Simulation summary

In2Te5 (space group I4/m), (001) biaxial strain, ε = -1.5% by DFT-r2SCAN => E(ε) − E(0) 1.773 meV/atom, mean in-plane normal stress in the tension-positive convention -0.563 GPa
CdSnPAs (space group I212121), (100) biaxial strain, ε = -2% by DFT-r2SCAN (remark: without LO-TO splitting) => ω_max(Γ) 332 1/cm
Hf2CB (space group P4/nmm) by DFT-HSE06 => volume per atom 13.2 Å³ per atom
TaW2N3 (space group Cm) by DFT-r2SCAN => density of states N(E) averaged over approximately EF ± 0.2 eV 0.423 states/eV per atom, free-carrier plasma energy averaged over all directions 5.887 eV, (ρλ)_avg over directions 8.403 10⁻¹⁶ Ω m²